Simulation summary

[r2SCAN] amorphous InGaZnO4 (cooled at 270 K/ps), H atom (of a hydroxyl; nearest O at 0.967 and 2.60 Å; its O has Ga at 1.86 Å (which has 4 O), In at 2.20 Å (5 O)) at interstitial H (charge -1; as a hydroxyl; nearest metals Ga at 2.5 Å, In at 2.7 Å, Zn at 3.0 Å, In at 3.4 Å and In at 3.5 Å) (remark: such values missed their lab check, which had only other elements; a learned potential made the glass; it may ionize in a larger cell; metals trap two of the electrons, and in HSE06 such forms are almost never as stable as charge +1): ²H NMR quadrupolar coupling parameter C_Q = 0.297 MHz, EFG asymmetry parameter η = 0.07